hydroxylated wurtzite ZnO(0001) (5.6 bridging OH/nm²), surface Zn atom (bonded to 4 O, and to F of the adsorbate; 1.1 Å below the adsorbate-free surface's top heavy atom) beside reacted ClF3 (split into ClF2 (on O and Zn) and F (on Zn)), coverage 0.92 per nm² by HSE06 ΔSCF on r2SCAN+rVV10 geometries (remark: its lab check passed, but had no case like this; the slab has an unscreened polarization field; the slab's own field lowers the top's lines by roughly 0.2 eV against the substrate's; other products may be lower) → core-level Zn 2p3/2 binding-energy shift (relative to the substrate's own line) 0.27 eV